DFT results

Crystal	Space group	Case	expt.	Theory	Remark	Heat of formation [eV atom⁻¹]
trigonal CdZn2O3	P3m1	-	-	SevenNet-l3i5 (machine-learned potential)	-	-1.25
monoclinic PtPdNi2Ge4	Pm	-	-	PBEsol	doubtful: it includes the strain energy of another functional's geometry	-0.41
orthorhombic SbTaO4	Cmmm	-	-	PBEsol	-	-2.07
MgSn2Zn5Te8	P3m1	-	-	PET-MAD-S 1.6 (machine-learned potential)	-	-0.48
monoclinic WPtSe4	P2/m	-	-	r²SCAN+rVV10	-	-0.25
monoclinic Mo4S4SeTe3	Pm	-	-	PBE+D3(BJ)	-	-0.67
orthorhombic BaSnO3	Imma	relaxed from Pnma	-	SevenNet-l3i5 (machine-learned potential)	-	-2.18
PdNi3GeSi	P3m1	-	-	PBEsol	-	-0.47
LaHfNO2	I212121	-	-	PW91	doubtful: it includes the strain energy of another functional's geometry	-2.98
rock-salt ZnO	Fm-3m	-	ZnO (P63mc): formation enthalpy -348.28 kJ/mol (298.15 K)	SevenNet-l3i5 (machine-learned potential)	-	-1.30
tetragonal GeInGaS4	I-4m2	-	-	PBE	-	-0.30
hexagonal GeS	P63/mmc	-	GeS (orthorhombic, Pnma): formation enthalpy -69 kJ/mol	LDA	-	-0.27
monoclinic Hf5Pt3Si8	Pm	-	-	rev-vdW-DF2	-	-0.63
alpha-quartz SiO2	P3221	-	formation enthalpy -910.9 kJ/mol, or -3.147 eV/atom (low quartz (α-quartz), 298 K)	r²SCAN+D3(BJ)	-	-3.04
Sc2GaAlO6	R3	-	-	LDA	doubtful: it includes the strain energy of another functional's geometry	-3.31
tetragonal RhCoAl2	P4/mmm	-	-	r2SCAN	-	-0.87
orthorhombic PdAuSn8	C222	-	-	PBEsol	doubtful: it includes the strain energy of another functional's geometry	-0.21
rhombohedral TiMoCN	R3m	-	-	PW91	doubtful: it includes the strain energy of another functional's geometry	-0.91
tetragonal ZnHgS2	P4/mmm	-	-	PBEsol	-	-0.23
rhombohedral BaSrNCl	R3m	-	-	SevenNet-l3i5 (machine-learned potential)	-	-1.40
Cu2SnMoSe6	R3	-	-	r2SCAN	doubtful: it includes the strain energy of another functional's geometry	-0.26
trigonal Sr3P2As4I4	P3m1	-	-	PBEsol	doubtful: it includes the strain energy of another functional's geometry	-0.41
monoclinic Ta2W2Ge3Si5	Pm	-	-	r2SCAN	-	-0.19
PbIn2O4	Ama2	-	-	PBEsol	-	-1.34
InGaAlSb3	P1	P1 order with 62% unlike pairs	-	PBEsol	-	-0.09
orthorhombic AgNiPO4	Pnma	-	-	PBE+U	-	-1.80
monoclinic Cu2InAlO4	P2/m	-	-	PBE	-	-1.55
orthorhombic MoHfS4	Cmmm	-	-	SCAN	doubtful: it includes the strain energy of another functional's geometry	-1.00
TiTaNbN3	I4mm	-	-	PBEsol	-	-1.43
tetragonal MgMn3Te4	P-4m2	-	-	PBEsol	-	-0.18
monoclinic CoPd3Si4	Pm	-	-	LDA	doubtful: it includes the strain energy of another functional's geometry	-0.61
rhombohedral LaLuO3	R-3c	-	-	PBEsol	doubtful: it includes the strain energy of another functional's geometry	-3.49